[HSE06] rubidium titanium selenide (RbTiSe2), slab model of the (001) surface, thickness: approx. 8 Å, indexing: ordered cell, substitution: Te for outermost Se: net spin moment = 0.25 Bohr magnetons per atom
[r²SCAN+D3(BJ)] ordered SnPtS2.5Se1.5 [P3m1, #156], Ga dopant on a Pt site (Ga_{Pt}) (next to 6 S), site fraction 1/6: unit cell dimension a = 3.667 Å, average bond length at the dopant site (6 nearest neighbors) = 2.497 Å, relative variation of the volume per atom = -0.535 %
[HSE06] Mg8SiSn3 [Pm-3m], (111) surface, 7.7 Å film: calculated bandgap = 0.85 eV
[r²SCAN+D3(BJ)] strontium orthogermanate [P2_1/c, #14], Si dopant on an O site (Si_{O}) (site 3 of 4), site fraction 1/16: calculated maximum bandgap in the neighbourhood of the Fermi energy = 1.602 eV, calculated energy separation between the highest filled and lowest empty states = 1.602 eV
[PBEsol] CoPtNiAl [Cm], Fe substituting for Al, 1 in 9: density of states within about 0.4 eV of the Fermi energy = 1.097 states/eV per atom, degree of spin polarisation around E_F = -48.33 %, total spin moment m_s of the cell = 18.98 Bohr magnetons, largest local spin magnetic moment μ_spin = 2.350 Bohr magnetons
[N12] hafnium tantalum niobium nitride (HfTa2Nb3N6) [P-6m2, #187], Ti dopant on a Ta site (Ti_{Ta}), site fraction 1/8: density of states within about 0.4 eV of the Fermi energy = 0.255 states/eV per atom
[GW (G₀W₀@HSE06)] ordered In0.5Ga0.5As [P-4m2, #115], neutral In-on-Ga antisite defect (In_{Ga}), 32 atoms/cell: calculated maximum bandgap in the neighbourhood of the Fermi energy = 0.833 eV, calculated energy separation between the highest filled and lowest empty states = 0.833 eV [observed: In0.5Ga0.5As (alloy): band gap = 0.8 eV (polycrystal, 100 K, direct, n = 5e16 to 2.5e18 cm-3, photoconductivity)]
[DD-RSH-CAM] francium gold selenide (FrAu3Se2) [P-3m1, #164]: calculated maximum bandgap in the neighbourhood of the Fermi energy = 3.622 eV, calculated energy separation between the highest filled and lowest empty states = 3.622 eV